Calculated properties

crystal  space group  method  result
Ni3Pd2GeSi3  Amm2, #38  DFT (PBEsol)  lowest ω_opt(Γ) (< 0 if imaginary) 87.77 cm^-1
SnCa3  P63/m, #176  PET-OMat-S (machine-learned potential)  lowest ω_opt(Γ) (< 0 if imaginary) 52.32 cm^-1
CuAg5  Cm, #8  PET-MAD-S 1.6 (machine-learned potential)  lowest ω_opt(Γ) (< 0 if imaginary) 42.97 cm^-1
Ni2W  P6/mmm, #191  BEEF-vdW  lowest ω_opt(Γ) (< 0 if imaginary) 88.78 cm^-1
Ni4Co  I4/m, #87  MEAM (force field)  lowest ω_opt(Γ) (< 0 if imaginary) 212.0 cm^-1
AlAu2Sr2  Fdd2, #43  DFT (PBEsol)  lowest ω_opt(Γ) (< 0 if imaginary) 39.85 cm^-1
Co5Ta4  I4/mmm, #139  SevenNet-0 (machine-learned potential)  lowest ω_opt(Γ) (< 0 if imaginary) 59.87 cm^-1
TiMnCoGe  F-43m  DFT (PBEsol)  lowest ω_opt(Γ) (< 0 if imaginary) 234.8 cm^-1
SrPtH4  Immm  DFT (PBEsol)  lowest ω_opt(Γ) (< 0 if imaginary) 96.58 cm^-1; average high-frequency dielectric constant 5.721; direction-averaged n(0) 2.392
ordered AlP0.4As0.6  C2, #5  DFT (PBEsol)  lowest ω_opt(Γ) (< 0 if imaginary) 116.2 cm^-1
Ga2RhSc3  P4/mmm, #123  PET-OMAD-S (machine-learned potential)  lowest ω_opt(Γ) (< 0 if imaginary) 100.7 cm^-1
Al3Cu2NiY3  P-62m, #189  DFT (PBEsol)  lowest ω_opt(Γ) (< 0 if imaginary) 116.3 cm^-1
Co6Ni3Cu  Amm2  EAM (force field)  lowest ω_opt(Γ) (< 0 if imaginary) 131.6 cm^-1
LaV6Sn6  P6/mmm  SevenNet-l3i5 (machine-learned potential)  lowest ω_opt(Γ) (< 0 if imaginary) 63.57 cm^-1
Ni4PdSc5  P4/mmm, #123  SevenNet-0 (machine-learned potential)  lowest ω_opt(Γ) (< 0 if imaginary) 36.74 cm^-1
Ga2Ca4N  I41/amd, #141  r2SCAN meta-GGA  lowest ω_opt(Γ) (< 0 if imaginary) 51.07 cm^-1